## hcp Y in P6₃/mmc, #194, (0001) surface plane
the study of adsorption in BEEF-vdW (on RPBE's structures) results
BEEF-vdW ensemble uncertainty in the H adsorption energy: 0.13 eV
standard deviation σ_BEEF of the binding energy of adsorbed CO: 0.36 eV
BEEF-vdW ensemble spread of the difference between the H* and CO* binding energies: 0.29 eV

## tetragonal AlU₂C₂ in I4/mmm, #139
r2SCAN+rVV10 results
density ρ: 10.96 g/cm³
signed distance to the hull of all other phases (positive above): 51 meV atom⁻¹
atomisation energy per atom: 6.48 eV per atom
total density of states (TDOS) at EF: 0.50 per eV per atom

## monoclinic Nb₇LaO₁₂ in P2₁/c, #14
HSE06 results
ΔHf: -2.7 eV per atom

## Th2Zn17-type Co₁₇Y₂, (10-10) surface plane
r²SCAN results
work function φ: 4.1 eV

## triclinic SnTi₇Zn₈N₁₆ in P1, #1
r2SCANh results
total magnetic moment per atom: 0.0 Bohr magnetons per atom

## rhombohedral Pd₂Y₃ in R-3, #148, (10-10) surface plane
r2SCAN+rVV10 results
surface energy: 1.3 J m⁻²

## Ag2MgSnTe4 in I-42m
r2SCAN+rVV10 results
bulk modulus B0: 43 GPa

## monoclinic Zn₂HgSe₃ in Cc, #9, As dopant on a Se site
r2SCAN+rVV10, against HSE06's band edges results
defect donor level below the conduction band edge: 1.26 eV
EA − EV: 0.37 eV
depth of the deepest CTL from the closest band edge: 0.37 eV

## orthorhombic AlCdCuS₃ in C222₁, #20
r²SCAN results
density ρ: 4.04 g/cm³
signed distance to the hull of all other phases (positive above): 21 meV atom⁻¹
atomisation energy per atom: 3.80 eV per atom

## orthorhombic HfY₂O₅ in Cmcm, #63, (110) surface plane
the study of adsorption in HSE06+D4 (starting from r2SCAN's structures) results
F adsorption energy (HSE06+D4): 1.045 eV

## hexagonal NiHo₂Si₃ in P6/mmm, #191
r²SCAN results
ΔHf: -0.9 eV per atom

## trigonal Zr₃NaTe₆ in P-31m, #162
optB86b-vdW results
weighted surface energy γ̄ (Wulff shape): 0.40 J m⁻²
percentage area of the main crystallographic form in the equilibrium habit: 35 %
equilibrium morphology flatness: 1.86
elongation of the Wulff shape: 1
sphericity Ψ of the equilibrium particle shape: 0.85
E_f of a 5 nm nanoparticle: -0.808 eV per atom

## tetragonal CdCaSi₂P₄ in I-4, #82
r2SCAN+rVV10 results
density ρ: 3.21 g/cm³
signed distance to the hull of all other phases (positive above): 80 meV atom⁻¹
atomisation energy per atom: 3.89 eV per atom

## Ra2ZrS4 in Pnma
r²SCAN results
theoretical electronic band gap: 3.0 eV

## PrFeGe2O7 in P21/c
r2SCAN+U results
remark: 4f moments left out
total magnetic moment per atom: 0.0 Bohr magnetons per atom

## monoclinic SbAsSe₃ in P2₁/c, #14
r²SCAN results
modulus of rigidity (G): 9 GPa
Young's modulus: 22 GPa

## La6Co2Ag in Immm, (121) surface, no spin
r²SCAN results
surface energy: 0.8 J m⁻²

## monoclinic ordered CuInTe₁.₅S₀.₅ in C2, #5, Al at an interstitial site
r2SCAN+rVV10, against HSE06's band edges results
depth of the deepest CTL from the closest band edge: 0.10 eV

## antifluorite K₂O
r²SCAN results
theoretical electronic band gap: 2.2 eV

## tetragonal Ga₂CuTe₄ in I-42m, #121, neutral Cu monovacancy, Cu-rich chemical potentials
r2SCAN+rVV10 results
E_f: 0.8 eV

## La3MgBi5 in P63/mcm, interstitial H
r2SCAN+rVV10 results
binding energy Eb of one inserted H atom: -0.39 eV
relaxation volume of one H interstitial: 7.8 Å^3
net cell magnetic moment change ΔM for one added H atom: 0.00 μ_B

## layered perovskite Ti₂Ca₃O₇, (110) surface plane, against: water
band alignment (HSE06, as a correction to r2SCAN+rVV10) results
HSE06 driving force for photocatalytic H₂ evolution at pH 7: 1.21 eV
VBM offset below the O₂/H₂O redox level at pH 7 (HSE06): 1.62 eV
lower of the HSE06 driving forces for hydrogen and oxygen evolution at pH 7: 1.21 eV

## orthorhombic Al₄CoCe in Pmma, #51
PBEsol results
modulus of rigidity (G): 69 GPa
Young's modulus: 167 GPa

## BaSr2In6O12 in P-6, (10-11) surface
r²SCAN results
surface energy: 1.3 J m⁻²

## BeIn2SiN4 in I-4
HSE06 results
theoretical electronic band gap: 2.9 eV

## V4Mo2O13 in C2/m
r2SCAN+U results
largest atom-resolved magnetic moment: 0.95 μ_B
μ0M: 0.30 T
unsigned degree of spin polarisation at EF: 100 %
E(lowest non-FM order) − E(FM): 10 meV per magnetic atom

## monoclinic NbAlO₄, (001) surface plane, on: cation
r²SCAN results
energy change upon H₂O adsorption on a metal or metalloid ion: -0.74 eV
energy change upon NH₃ adsorption on a metal or metalloid ion: -0.88 eV
H₂O adsorption energy minus NH₃ adsorption energy on a metal/metalloid cation: 0.15 eV

## AlScO₃ perovskite in Pnma, #62
r2SCAN, Reuss's bound at 300 K results
BR (300 K, r2SCAN): 216.2 GPa
experimental value: bulk modulus 218 GPa (orthorhombic perovskite, 298 K)

## orthorhombic PtCuLa₄Ba₂O₁₀ in Cmmm, #65
HSE06 results
theoretical Eg^dir: 3.31 eV
density ρ: 7.47 g/cm³
signed distance to the hull of all other phases (positive above): 6 meV atom⁻¹

## monoclinic WSn₇Ag₃₂Se₃₂ in Cm, #8
r2SCAN+rVV10 results
modulus of rigidity (G): 10 GPa
Young's modulus: 29 GPa

## cubic NbB in Fm-3m, #225
r²SCAN results
ΔHf: -0.7 eV per atom

## rhombohedral GaBiO₃ in R3c, #161
r2SCAN+rVV10 results
atomic volume: 12 Å3/atom